Computed values

At the rev-vdW-DF2 level, an ordered monolayer of the silanetriol C11H27NO3Si (O-H* + R-Si(OH)3 → O-Si(OH)2R* + H2O, R = 11-aminoundecyl) on hydroxylated α-Al₂O₃(0001) surface with 15.3 bridging OH groups per nm² (3.41 molecules per nm², 2 per cell) (remark: not checked against measurements; the silanes aren't cross-linked) shows a per-molecule reaction energy ΔE_r (from the uncoated surface and gaseous reactant, ΔE_r < 0 favorable) of -1.31 eV and a reaction energy per unit area relative to the uncoated surface and gas-phase molecules (negative = favorable) of -4.5 eV/nm².
At the BEEF-vdW on rev-vdW-DF2 geometries level, an ordered monolayer of the carboxylic acid C19H38O2 (R-COOH → RCOO* + H*, R = octadecyl, H* on a surface anion) on uncovered (110) surface of SnO₂ with the rutile structure (3.11 molecules per nm², 2 per cell) (remark: not checked against measurements; sensitive to the slab's thickness) shows a per-molecule reaction energy ΔE_r (from the uncoated surface and gaseous reactant, ΔE_r < 0 favorable) of -3.12 eV.
According to r²SCAN+rVV10 on rev-vdW-DF2 geometries, an ordered monolayer of the thiol C6H5F9S (R-SH → RS* + ½ H2, R = 1H,1H,2H,2H-perfluorohexyl) on unmodified tantalum (110) (2.61 molecules per nm², 1 per cell) (remark: not checked against measurements) has a per-molecule reaction energy ΔE_r (from the uncoated surface and gaseous reactant, ΔE_r < 0 favorable) of -3.74 eV and a work function of the surface without the monolayer of 5.02 eV.
According to BEEF-vdW on rev-vdW-DF2 geometries, an ordered monolayer of the carboxylic acid C9H18O2 (R-COOH → RCOO* + ½ H2, R = octyl) on unmodified NiAl (110) surface (4.33 molecules per nm², 1 per cell) (remark: not checked against measurements) has a per-molecule reaction energy ΔE_r (from the uncoated surface and gaseous reactant, ΔE_r < 0 favorable) of -1.92 eV and a work function of the surface without the monolayer of 4.93 eV.
According to optB88-vdW on rev-vdW-DF2 geometries, an ordered monolayer of the phosphonic acid C10H6F17O3P (R-PO(OH)2 → RPO3H* + H*, R = 1H,1H,2H,2H-perfluorodecyl, H* on a surface anion) on bare rutile TiO2(110) (2.61 molecules per nm², 1 per cell) (remark: not checked against measurements; sensitive to the slab's thickness) has a per-molecule reaction energy ΔE_r (from the uncoated surface and gaseous reactant, ΔE_r < 0 favorable) of -3.84 eV.
At the BEEF-vdW on rev-vdW-DF2 geometries level, an ordered monolayer of the thiol C11H24OS (R-SH → RS* + H*, R = 11-hydroxyundecyl, H* on a surface anion) on bare GaN(10-10) (3.04 molecules per nm², 1 per cell) (remark: not checked against measurements) shows a per-molecule reaction energy ΔE_r (from the uncoated surface and gaseous reactant, ΔE_r < 0 favorable) of -3.22 eV.
At the rev-vdW-DF2 level, an ordered monolayer of the carboxylic acid C12H25NO2 (R-COOH → RCOO* + ½ H2, R = 11-aminoundecyl) on bare Au(111) (3.92 molecules per nm², 2 per cell) (remark: not checked against measurements; without the herringbone reconstruction) shows a per-molecule reaction energy ΔE_r (from the uncoated surface and gaseous reactant, ΔE_r < 0 favorable) of -0.70 eV, a reaction energy per unit area relative to the uncoated surface and gas-phase molecules (negative = favorable) of -2.7 eV/nm² and a work function of the surface without the monolayer of 5.49 eV.
At the r²SCAN+rVV10 on rev-vdW-DF2 geometries level, an ordered monolayer of the phosphonic acid C10H6F17O3P (R-PO(OH)2 → RPO3H* + ½ H2, R = 1H,1H,2H,2H-perfluorodecyl) on unmodified platinum (111) (2.5 molecules per nm², 1 per cell) (remark: not checked against measurements) shows a per-molecule reaction energy ΔE_r (from the uncoated surface and gaseous reactant, ΔE_r < 0 favorable) of -1.81 eV and a work function of the surface without the monolayer of 5.83 eV.
At the BEEF-vdW on rev-vdW-DF2 geometries level, an ordered monolayer of the carboxylic acid C8H8O2 (R-COOH → RCOO* + H*, R = benzyl, H* on a surface anion) on (1̄11) face of bare monoclinic HfO₂ (2.29 molecules per nm², 1 per cell) (remark: not checked against measurements) shows a per-molecule reaction energy ΔE_r (from the uncoated surface and gaseous reactant, ΔE_r < 0 favorable) of -2.51 eV.
At the optB88-vdW on rev-vdW-DF2 geometries level, an ordered monolayer of the carboxylic acid C11H5F17O2 (R-COOH → RCOO* + ½ H2, R = 1H,1H,2H,2H-perfluorodecyl) on bare WC(0001), ending in W (2.73 molecules per nm², 1 per cell) (remark: not checked against measurements; a carboxylate has bent over, and binds through its carbon too) shows a per-molecule reaction energy ΔE_r (from the uncoated surface and gaseous reactant, ΔE_r < 0 favorable) of -2.98 eV.
According to rev-vdW-DF2, an ordered monolayer of the phosphonic acid C12H27O3P (R-PO(OH)2 → RPO3* + H2, R = dodecyl) on unmodified nickel (111) (3.85 molecules per nm², 1 per cell) (remark: not checked against measurements) has a per-molecule reaction energy ΔE_r (from the uncoated surface and gaseous reactant, ΔE_r < 0 favorable) of -1.30 eV, a reaction energy per unit area relative to the uncoated surface and gas-phase molecules (negative = favorable) of -5.0 eV/nm² and a work function of the surface without the monolayer of 5.37 eV.
According to BEEF-vdW on rev-vdW-DF2 geometries, an ordered monolayer of the phosphonic acid C11H25O3P (R-PO(OH)2 → RPO3H* + H*, R = undecyl, H* on a surface anion) on adsorbate-free wurtzite-structure ZnO(101̄0) (3.98 molecules per nm², 2 per cell) (remark: not checked against measurements; a proton has passed between the heads, so the equation gives their average form) has a per-molecule reaction energy ΔE_r (from the uncoated surface and gaseous reactant, ΔE_r < 0 favorable) of -3.14 eV.
At the rev-vdW-DF2 level, an ordered monolayer of the carboxylic acid C5H10O2 (R-COOH → RCOO* + ½ H2, R = butyl) on unmodified ruthenium (101̄0) (3.49 molecules per nm², 2 per cell) (remark: not checked against measurements) shows a per-molecule reaction energy ΔE_r (from the uncoated surface and gaseous reactant, ΔE_r < 0 favorable) of -2.04 eV, a reaction energy per unit area relative to the uncoated surface and gas-phase molecules (negative = favorable) of -7.1 eV/nm² and a work function of the surface without the monolayer of 5.08 eV.
At the BEEF-vdW on rev-vdW-DF2 geometries level, an ordered monolayer of the sulfonic acid C6H6O3S (R-SO3H → RSO3* + H*, R = phenyl, H* on a surface anion) on (1̄11) face of bare monoclinic ZrO₂ (4.51 molecules per nm², 2 per cell) (remark: not checked against measurements) shows a per-molecule reaction energy ΔE_r (from the uncoated surface and gaseous reactant, ΔE_r < 0 favorable) of -1.88 eV.
At the rev-vdW-DF2 level, an ordered monolayer of the carboxylic acid C11H5F17O2 (R-COOH → RCOO* + H*, R = 1H,1H,2H,2H-perfluorodecyl, H* on a surface anion) on bare β-Ga₂O₃(010) (2.91 molecules per nm², 2 per cell) (remark: not checked against measurements; the uncoated surface has a lower, rebuilt form) shows a per-molecule reaction energy ΔE_r (from the uncoated surface and gaseous reactant, ΔE_r < 0 favorable) of -3.19 eV and a reaction energy per unit area relative to the uncoated surface and gas-phase molecules (negative = favorable) of -9.3 eV/nm².
According to optB88-vdW on rev-vdW-DF2 geometries, an ordered monolayer of the alkene C8H8 (Ge-H* + R-CH=CH2 → Ge-CH2CH2R*, R = phenyl) on Ge(111), with one H on each top Ge atom (4.81 molecules per nm², 2 per cell) (remark: not checked against measurements) has a per-molecule reaction energy ΔE_r (from the uncoated surface and gaseous reactant, ΔE_r < 0 favorable) of -1.58 eV.
According to BEEF-vdW on rev-vdW-DF2 geometries, an ordered monolayer of the amine C6H7N (R-NH2 → RNH2*, R = phenyl) on adsorbate-free hexagonal-phase La₂O₃(0001) (2.99 molecules per nm², 2 per cell) (remark: not checked against measurements) has a per-molecule reaction energy ΔE_r (from the uncoated surface and gaseous reactant, ΔE_r < 0 favorable) of -0.76 eV.
At the rev-vdW-DF2 level, an ordered monolayer of the thiol C7H8S (R-SH → RS* + ½ H2, R = benzyl) on unmodified silver (111) (4.63 molecules per nm², 2 per cell) (remark: not checked against measurements; without the metal adatoms that real thiolates bind) shows a per-molecule reaction energy ΔE_r (from the uncoated surface and gaseous reactant, ΔE_r < 0 favorable) of -1.15 eV and a reaction energy per unit area relative to the uncoated surface and gas-phase molecules (negative = favorable) of -5.3 eV/nm².
According to r²SCAN+rVV10 on rev-vdW-DF2 geometries, an ordered monolayer of the alcohol C12H26O (R-OH → RO* + ½ H2, R = dodecyl) on unmodified iridium (111) (3.93 molecules per nm², 1 per cell) (remark: not checked against measurements; a thicker slab probably binds a little more strongly) has a per-molecule reaction energy ΔE_r (from the uncoated surface and gaseous reactant, ΔE_r < 0 favorable) of -1.11 eV.
At the optB88-vdW on rev-vdW-DF2 geometries level, an ordered monolayer of the phosphonic acid C12H27O3P (R-PO(OH)2 → RPO3H* + H*, R = dodecyl, H* on a surface anion) on uncovered (110) surface of GeO₂ with the rutile structure (4.2 molecules per nm², 3 per cell) (remark: not checked against measurements; sensitive to the slab's thickness; not every molecule is bonded to the surface; a proton has passed between the heads, so the equation gives their average form) shows a per-molecule reaction energy ΔE_r (from the uncoated surface and gaseous reactant, ΔE_r < 0 favorable) of -3.79 eV.
According to BEEF-vdW on rev-vdW-DF2 geometries, an ordered monolayer of the carboxylic acid C19H38O2 (R-COOH → RCOO* + ½ H2, R = octadecyl) on unmodified niobium (110) (4.34 molecules per nm², 1 per cell) (remark: not checked against measurements; a carboxylate has bent over, and binds through its carbon too) has a per-molecule reaction energy ΔE_r (from the uncoated surface and gaseous reactant, ΔE_r < 0 favorable) of -3.88 eV.
According to r²SCAN+rVV10 on rev-vdW-DF2 geometries, an ordered monolayer of the alcohol C10H5F17O (R-OH → RO* + ½ H2, R = 1H,1H,2H,2H-perfluorodecyl) on unmodified TiN (100) surface (3.2 molecules per nm², 2 per cell) (remark: not checked against measurements) has a per-molecule reaction energy ΔE_r (from the uncoated surface and gaseous reactant, ΔE_r < 0 favorable) of -2.32 eV and a work function of the surface without the monolayer of 2.79 eV.
At the rev-vdW-DF2 level, an ordered monolayer of the thiol C7H8S (R-SH → RS* + H*, R = benzyl, H* on a surface anion) on unmodified AlN (101̄0) surface (2.59 molecules per nm², 2 per cell) (remark: not checked against measurements) shows a per-molecule reaction energy ΔE_r (from the uncoated surface and gaseous reactant, ΔE_r < 0 favorable) of -3.53 eV and a reaction energy per unit area relative to the uncoated surface and gas-phase molecules (negative = favorable) of -9.1 eV/nm².
At the rev-vdW-DF2 level, an ordered monolayer of the thiol C12H26S (R-SH → RS* + H*, R = dodecyl, H* on a surface anion) on bare tetragonal SrTiO3(001), TiO2-ended (4.95 molecules per nm², 3 per cell) (remark: not checked against measurements; protons moved, so the layer isn't quite the equation's product) shows a per-molecule reaction energy ΔE_r (from the uncoated surface and gaseous reactant, ΔE_r < 0 favorable) of -1.95 eV and a reaction energy per unit area relative to the uncoated surface and gas-phase molecules (negative = favorable) of -9.7 eV/nm².